Simulation summary

[LAK on r2SCAN geometries] amorphous 2:2:1 indium-gallium-zinc oxide, O atom (bonded to 2 In, 1 Ga and 1 Zn; 2.66 Å from the defect) at interstitial H (charge -1; as a hydroxyl; nearest metals Ga at 2.4 Å, Zn at 2.6 Å, Zn at 2.6 Å, In at 2.8 Å and Ga at 2.9 Å) (remark: such values missed their lab check; a learned potential made the glass; it may ionize in a larger cell; metals trap two of the electrons, and in HSE06 such forms are almost never as stable as charge +1): ¹⁷O quadrupole coupling C_Q (eQV_zz/h) = 1.71 MHz
[r2SCAN+rVV10] HfCp(NMe2)3 adsorbed on a free sheet of graphene, coverage 0.77 per nm², intact: deformation energy of the surface = 0.00 eV, adsorbate contribution to the deformation energy = 0.12 eV, adsorbate-surface interaction energy E_int at the adsorbed geometry = -0.79 eV, nonlocal correlation contribution to the adsorption energy (dispersion) = -0.58 eV